We ran RPBE//r²SCAN+rVV10 on the reaction Cl* + H* → HCl(g) (recombinative desorption; both atoms leave one Si atom) with both atoms from the first of two neighbouring top atoms that aren't dimerised (SiH-Cl and SiH-H) on otherwise H-covered Si(001)-2×1, strained by −1.5% in its plane (2.29 nm² cell) (remark: not checked against measurements) and found that its reaction energy (to the separated products) is 1.78 eV, its reaction energy (to the adsorbed products, before desorption) is 1.75 eV and its desorption energy of the gaseous product is 0.03 eV.
When the reaction WO(N(CH3)2)* → W(N(CH3)2)* + O* on W(110) is calculated with r²SCAN+rVV10//rev-vdW-DF2 (remark: this method puts whole depositions too far uphill), the reaction energy (each species adsorbed separately) is 0.36 eV.